Simulation summary

Boltzmann equation in r2SCAN+U run on Mg4VO5 [R-3m], temperature: 300 (remark: without scattering by spins) finished: average lattice thermal conductivity at 300 K (r2SCAN+U) = 26.3 W/m-K, r2SCAN+U BTE phonon thermal conductivity κ_ph in the direction of poorest heat conduction at 300 K = 16.80 W/m-K, κ_L,max/κ_L,min at 300 K from the r²SCAN+U phonon BTE = 1.84
r2SCAN run on half-Heusler HfPtGe(100) surface finished: surface energy = 2.1 J/m2
PBE0 run on AcZrNbO₆ [P312] finished: ΔH_f = -3.4 eV per atom
isotropic Eliashberg theory in r2SCAN run on rock-salt NbC [Fm-3m], spin-orbit: if heavy finished: superconducting T_c within the isotropic approximation to Eliashberg theory = 16.3 K; vs experiment: superconducting temperature 11.1 K